RPBE + transition-state theory with a kT/h prefactor run on oxygen vacancy close to the interface between SiO2 and the polar faces of 4H-SiC (model 4), 5.1 Å into the amorphous SiO2 from interface 1, the Si face, (0001), of 4H-SiC against SiO2, total charge 0, reaction: Si-Si + a free H atom → Si• + H-Si, or a bridge of H (remark: one path at one site in one model; may include a change elsewhere in the stack; not checked against measurements) finished: log10 kr (s⁻¹, ZPE-corrected, T = 125 °C) = -13.1, log10 kr (s⁻¹, ZPE-corrected, T = 400 °C) = -2.2